DFT results

compound	space group	system	functional	CBM depth below vacuum [eV]	measured
ordered Hg$_{0.8}$Zn$_{0.2}$Te	R3m	(11$\bar{2}$0) facet, 4.5 Å film	PBEsol	3.64	-
InBPAs	P3m1	(11-20) surface, 7.4 Å film	PBEsol+D3(BJ)	4.18	-
Cd$_{2}$ClP	P3m1	(11$\bar{2}$0) facet, 8.6 Å film	SCAN	4.35	-
wurtzite cadmium(II) selenide	P6$_{3}$mc	(10$\bar{1}$0) facet, 15.2 Å film	HSE06+D3(BJ)	4.37	CdSe (hexagonal, P63mc): electron affinity = 4.95 eV
magnesium metagermanate	C2/m	(1 0 0) facet, 12.4 Å film	RPBE	5.07	-
ordered Ga$_{0.5}$Al$_{0.5}$N	P3m1	(11$\bar{2}$0) facet, 9.5 Å film	HSE06@PBE	3.22	-
diamond cubic Si	Fd-3m	(111) surface, 12.5 Å film, hydrogen-capped	rSCAN	3.79	-
In$_{3}$NP$_{2}$	P3m1	(11$\bar{2}$0) facet, 7.9 Å film	HSE06	4.26	-
C$_{2}$TlV	R3m	(11$\bar{2}$0) facet, 7.0 Å film	LDA	3.98	-
zinc telluride	P6$_{3}$mc	(10$\bar{1}$0) facet, 5.0 Å film	PBEsol	4.04	ZnTe (zincblende, F-43m): electron affinity = 3.53 eV (300 K)
vacancy-ordered double perovskite cesium hexachlorotellurate	-	(1 1 1) facet, 18.7 Å film	HSE06	3.10	-
zincblende boron nitride	-	(1 1 0) facet, 5.1 Å film	PBE	3.93	BN (cubic, F-43m): electron affinity = -0.3 eV